First-principles data

| formula | case | functional | remark | result |
|---|---|---|---|---|
| amorphous 1:3:6 indium-gallium-zinc oxide | O atom (bonded to 1 In, 1 Ga and 1 Zn; 2.43 Å from the defect) at interstitial H (charge -1; as a hydroxyl; nearest metals Zn at 2.5 Å, Ga at 2.5 Å, In at 2.6 Å, Zn at 2.6 Å and Zn at 2.9 Å) | r²SCAN | such values missed their lab check; a learned potential made the glass; metals trap two of the electrons, and in HSE06 such forms are almost never as stable as charge +1; includes a lasting rearrangement of the glass | C_Q(¹⁷O) 4.50 MHz; EFG tensor asymmetry 0.26 |
| amorphous In2O3 | O atom (bonded to 3 In at 2.04 to 2.14 Å), defect-free, quenched sample 3 | LAK on r2SCAN geometries | such values missed their lab check; a learned potential made the glass | C_Q(¹⁷O) 4.67 MHz |
| polar orthorhombic ZrO₂ (space group Pca2_1) with 6.25% of the cations replaced by Al and 6.25% by Ta | (001) film at -2% biaxial strain, one quasi-random Zr28Al2Ta2O64 cell | r2SCAN+rVV10 | not checked against measurements | lattice constant a 5.167 Å; cell parameter b 4.919 Å; lattice constant c 5.122 Å |
| reaction CoCp2* + H* → Co(Cp)* + CpH* on Al/Co-terminated CoAl(110) | - | harmonic transition-state theory on rev-vdW-DF2 | this method missed its lab check on barriers; the program warned about an electronic state; the path may rise further; a lower path, on which other bonds change too, may exist; only an estimate, as no saddle converged | log10 of the forward rate constant in site⁻¹ s⁻¹ at 200 °C and unit coverages -3.1; log10 of the forward rate constant in site⁻¹ s⁻¹ at 300 °C and unit coverages -0.3; log10 of the forward rate constant in site⁻¹ s⁻¹ at 400 °C and unit coverages 1.7 |
| gaseous Rh(O)H2 | name: dihydridooxorhodium | ωB97X-D3(BJ) | - | net atomic charge of rhodium in the Hirshfeld scheme 0.43 e; net atomic charge of oxygen in the Hirshfeld scheme -0.31 e; Hirshfeld partial charge on each hydrogen atom -0.06 e; net Hirshfeld spin population at the Rh site 0.52; net Hirshfeld spin population at the O site 0.50; Hirshfeld spin on each H -0.01 |
| (CH₃)₂NNH₂_ads on iridium (111) | - | rev-vdW-DF2 | - | vibrational zero-point energy change accompanying adsorption 0.08 eV; net Bader charge of the adsorbate 0.30 e; adsorption-induced work function shift Δφ for a surface area of 1.03 nm² per adsorbate -1.88 eV; largest harmonic frequency of the adsorbed species 3373 cm⁻¹ |
| free-standing θ-Al₂O₃(001) slab (C2/m) with 6 cation layers | indexed on a 11.8 × 2.9 × 5.6 Å cell, 2×1 cell, with 3 H2O taken up on each face per 34 Å² cell | r2SCAN+rVV10 | not checked against measurements; some molecules are loosely bound and turn easily; sensitive to the arrangement of H | out-of-plane distance between metal-ion layers 1 and 2, numbered from the termination with the higher vacuum level 2.609 Å; out-of-plane distance between metal-ion layers 2 and 3, numbered from the termination with the higher vacuum level 2.840 Å; out-of-plane distance between metal-ion layers 3 and 4, numbered from the termination with the higher vacuum level 2.606 Å; out-of-plane distance between metal-ion layers 4 and 5, numbered from the termination with the higher vacuum level 2.840 Å; out-of-plane distance between metal-ion layers 5 and 6, numbered from the termination with the higher vacuum level 2.610 Å |
| amorphous 5:1:3 indium-gallium-zinc oxide | O atom (bonded to 2 In and 2 Zn at 1.91 to 2.25 Å), defect-free, quenched sample 4 | r2SCAN with semicore states | such values missed their lab check; a learned potential made the glass | C_Q(¹⁷O) -2.36 MHz |
| gas-phase dissociative electron attachment e⁻ + EtOH → CH2OH⁻ + CH3 | parent molecule: ethanol | PBE0-D3(BJ)//ωB97X-D3(BJ) | not checked against measurements | thermodynamic energy threshold E_thr at 0 K 3.98 eV |
| bare Cu(111) | HfI4 adsorbed on a full inhibitor layer of acetic acid (bound by AcOH → C2H3O2* + ½ H2; 6.7 per nm²), less one molecule per cell,, 1.48 nm² cell | rev-vdW-DF2//r2SCAN+rVV10 | not checked against measurements | molecular ΔE_ads (negative for binding) -0.58 eV |
| reaction between surface-bound Ta(NH₂)Br₂ and one hydrogen adatom to give Ta(NH₂)Br and HBr, both adsorbed, on the N-terminated (10-11) face of epsilon-phase TaN | - | RPBE//rev-vdW-DF2 | no saddle, and the path may rise further | E_a along the proposed path (from separately adsorbed reactants) 3.11 eV |
| reactant adduct of the vapor-phase abstraction step TiCl₄ + SiH₃ → TiCl₃ + SiH₃Cl | doublet | ωB97M-V//ωB97X-D3(BJ) | not checked against measurements | ΔH(298 K) relative to separated reactants -2.8 kJ/mol |